## ThCd2 in P6/mmm, (10-11) surface, 13.3 Å film
r2SCAN results
surface energy: 0.97 J/m²

## (010) monoclinic GaAl2Sb3 surface in Cc, 13.0 Å thick film
r2SCAN results
surface energy: 0.60 J/m²

## (10-10) hexagonal BaNi2Ge surface in P63/mmc, 7.1 Å thick film
PBEsol results
surface energy: 1.33 J/m²

## Zr3RuZn2 in P-3m1, (10-10) surface, 12.0 Å film
r2SCAN results
surface energy: 1.78 J/m²

## hexagonal CsC8 (caesium graphite) in P6/mmm, (10-10) surface, 8.6 Å thick film
PBEsol results
surface energy: 2.69 J/m²

## (001) monoclinic TiCoNi2Si2 surface in P21/m, 13.9 Å thick film
LDA results
remark: doubtful: it includes the strain energy of another functional's geometry
surface energy: 3.05 J/m²

## (100) monoclinic Mg2V3O8 surface in C2/m, 9.8 Å thick film
r2SCAN results
surface energy: 1.21 J/m²

## (100) tetragonal HfZrTi2As2 surface in I4mm, 5.6 Å thick film
r2SCAN+SOC results
remark: doubtful: it includes the strain energy of another functional's geometry
surface energy: 2.00 J/m²